First-principles data

IrRhCuS4 (space group Imma, no. 74) | r²SCAN | principal EFG component Vzz at the Ir site -14.0 ×10²¹ V/m² | EFG asymmetry parameter η at the Ir site 0.09 | unsigned quadrupole coupling constant (QCC) of Ir 275 MHz | highest nuclear quadrupole resonance frequency of iridium 138 MHz
KHf2(PO4)3 (space group R-3c), at 300 K | r²SCAN | specific-heat-weighted anharmonic phonon linewidth in percent of frequency 4.1
BiFeCr2O8 (space group C2/m) | r2SCAN with spin–orbit coupling | Fe orbital moment for magnetization along the b axis 0.019 μ_B | Fe orbital moment for magnetization along [0.19 0 1] 0.018 μ_B | Cr orbital moment for magnetization along [0.19 0 1] -0.028 μ_B
AuSc2NpO8 (space group C2/m) | r²SCAN | principal EFG component Vzz at the Au site 1.92 ×10²¹ V/m² | EFG asymmetry parameter η at the Au site 0.81 | unsigned quadrupole coupling constant (QCC) of Au 25.4 MHz | highest nuclear quadrupole resonance frequency of gold 14.0 MHz
GaCo (space group C2/m, no. 12) | r2SCAN with spin–orbit coupling | MAE density 0.0074 MJ/m³ | magnetic anisotropy energy (MAE) 0.0011 meV per magnetic atom
copper gallium diselenide (space group P3m1, no. 156) | r²SCAN | single-axis rms displacement u_rms (Cu, 298 K) 0.136 Å | single-axis rms displacement u_rms (Ga, 298 K) 0.105 Å | single-axis rms displacement u_rms (Se, 298 K) 0.104 Å
YAu4Bi (space group P6/mmm) | r²SCAN | principal EFG component Vzz at the Au site 11.9 ×10²¹ V/m² | EFG asymmetry parameter η at the Au site 0.00 | unsigned quadrupole coupling constant (QCC) of Au 157 MHz | highest nuclear quadrupole resonance frequency of gold 78.4 MHz
AlScLa2O6 (space group P21/c, no. 14), Sc-on-La antisite defect (ScLa) | r2SCAN with HSE06 band edges | unpaired-electron count n_unp at a net charge of -2 2
Au8Ag2Rh (space group C2/m, no. 12) | r²SCAN | EFG asymmetry parameter η at the Ag site 0.18
ZnAu3Mg5 (space group P63/mcm, no. 193) | r²SCAN | principal EFG component Vzz at the Au site -9.05 ×10²¹ V/m² | EFG asymmetry parameter η at the Au site 0.94 | unsigned quadrupole coupling constant (QCC) of Au 120 MHz | highest nuclear quadrupole resonance frequency of gold 68.0 MHz
barium tetragermanate (space group P321, no. 150), Ba-site La (LaBa), at the defect's most favorable μ limit | r2SCAN with HSE06 band edges (remark: further charges may be stable; The perfect crystal gains by a distortion that a defect or a carrier set off in another calculation, so it is probably unstable at 0 K, and these numbers are for the undistorted form) | formation energy (EF = Eg/2) -0.02 eV
P63mc InN(0001)A on R-3m RbHoS2(0001) | r2SCAN+rVV10 | ideal work of separation 0.42 J/m^2 | shortest interatomic distance across the interface 2.78 Å